DFT results

Crystal & Symmetry & Case & Method & Remark & Result \\
\hline
ZnCdMg$_{2}$Se$_{4}$ & I$\bar{4}$2m, #121 & - & r2SCAN+rVV10 & - & lattice thermal conductivity in its best direction at 300 K by the Boltzmann equation in r2SCAN 7.61 W/(m K) \\
Cs$_{2}$KBa$_{2}$W$_{2}$O$_{12}$As & P$\bar{1}$, #2 & - & r2SCAN0 & - & calculated band gap 6.46 eV \\
W$_{5}$Ta & Cmmm, #65 & - & r²SCAN & - & volume 16.2 Å³/atom \\
BiNaP$_{2}$Se$_{6}$ & P2$_{1}$, #4 & - & r²SCAN & - & shear modulus 12 GPa; Young's modulus 31 GPa \\
RhScSr$_{3}$O$_{6}$ & R$\bar{3}$c, #167 & - & r²SCAN & - & lattice thermal conductivity along a at 300 K by the Boltzmann equation in r2SCAN 5.32 W/(m K); lattice thermal conductivity along b at 300 K by the Boltzmann equation in r2SCAN 5.32 W/(m K); lattice thermal conductivity along c at 300 K by the Boltzmann equation in r2SCAN 10.02 W/(m K); free path beyond which half of the heat is carried at 300 K by the Boltzmann equation in r2SCAN 21.6 nm; mean lattice thermal conductivity with one isotope of each element at 300 K by the Boltzmann equation in r2SCAN 6.90 W/(m K); share of the heat-carrying phonons' scattering that is by four-phonon collisions at 300 K by the Boltzmann equation in r2SCAN 5.5 % \\
Ta$_{3}$TiAu$_{3}$O$_{11}$ & R$\bar{3}$c, #167 & (10$\bar{1}$4) slab & r²SCAN & - & surface energy 0.97 J/m2 \\
Al$_{15}$HoCa$_{4}$ & R$\bar{3}$m, #166 & - & GGA-PBEsol & - & density 3.17 g/cm³; states at Fermi level 0.32 per eV per atom \\
rucklidgeite (Bi$_{2}$PbTe$_{4}$) & - & - & r2SCAN+rVV10 & without LO-TO splitting & highest zone-center phonon 143 cm-1 \\
AlAgP$_{2}$Se$_{3}$S$_{3}$ & P$\bar{3}$, #147 & - & HSE06+D3 & relaxed again to a c axis 14% shorter than its try's, with a line 90% as strong at 287 cm⁻¹ & frequency of the strongest infrared line in HSE06 567 cm⁻¹ \\
TlBiTe2 & R3m & - & HSE06+D3 & - & formation energy -0.29 eV/atom \\
HgSe$_{2}$ & P3$_{1}$21, #152 & temperature: 300 & r2SCAN+rVV10 & - & lattice thermal conductivity in its best direction at 300 K by the Boltzmann equation in r2SCAN 1.16 W/(m K); mean lattice thermal conductivity with one isotope of each element at 300 K by the Boltzmann equation in r2SCAN 0.89 W/(m K); share of the heat-carrying phonons' scattering that is by four-phonon collisions at 300 K by the Boltzmann equation in r2SCAN 15.4 %; free path beyond which half of the heat is carried at 300 K by the Boltzmann equation in r2SCAN 22.0 nm; lattice thermal conductivity along a at 300 K by the Boltzmann equation in r2SCAN 0.75 W/(m K); lattice thermal conductivity along b at 300 K by the Boltzmann equation in r2SCAN 0.75 W/(m K) \\
Sn$_{3}$As$_{3}$P & I2$_{1}$3, #199 & (211) slab & r2SCAN+rVV10 & may be polar & surface energy 0.77 J/m2 \\
SnBi3Sb6 & R3m & - & optB88-vdW & - & density 7.37 g/cm³; energy above competing phases 17 meV/atom; states at Fermi level 0.34 per eV per atom \\
Cd$_{2}$SbAs & Pca2$_{1}$, #29 & - & r2SCAN's bands fitted to HSE06's (with spin-orbit coupling) & - & band gap of the bands used, in HSE06 with spin-orbit coupling 0.47 eV \\
Al$_{6}$NbZr & Fm$\bar{3}$m, #225 & spin-orbit: if heavy & r²SCAN & - & logarithmic mean energy of the phonons that couple in r2SCAN, with any correction for spin-orbit coupling 22.0 meV; London penetration depth without defects in r2SCAN, with any correction for spin-orbit coupling 43 nm; coherence length without defects in r2SCAN, with any correction for spin-orbit coupling 183 nm; spread of the superconducting gap over the Fermi surface in r2SCAN, with any correction for spin-orbit coupling 64 %; product of λ and the phonons' mean square energy in r2SCAN, with any correction for spin-orbit coupling 370 meV²; depairing current density without defects 29 MA/cm² \\
Cr4C3N & Fmm2 & - & r²SCAN & - & shear modulus 285 GPa; Young's modulus 681 GPa \\